DFT results

CF4 phase II, scheme: MBD, parts: molecules
functional: HSE06+TS
HSE06+TS lattice energy: 18.8 kJ mol⁻¹